First-principles data

Formula	Space group	System	Method	Remark	Result	lab value
ordered Zr₀.₇₅Hf₀.₂₅O₂	Amm2	under biaxial strain of -1.5% in the (001) plane	DFT-PBEsol	-	lattice constant a 3.526 Å; lattice constant b 7.050 Å; lattice constant c 10.40 Å; density 7.453 g/cm³; mean distance to the nearest neighbour 2.056 Å; shortest distance from O to its first shell of neighbours 2.046 Å	-
Al₂FeLa₃O₉	Cmmm	under biaxial strain of +3% in the (001) plane	DFT-PBEsol	doubtful	energy relative to the unstrained cell 21.05 meV/atom	-
Pb₃La₅	P6₃/mcm	-	DFT (r2SCAN)	-	formation energy -0.8 eV/atom	formation enthalpy -575.7 kJ/mol, or -0.7458 eV/atom (direct isoperibol calorimetry)
ordered Cd₀.₂₅Hg₀.₅Zn₀.₂₅S	Amm2	under biaxial strain of +1.5% in the (100) plane	Stillinger-Weber (force field)	-	volume 24 Å³/atom	-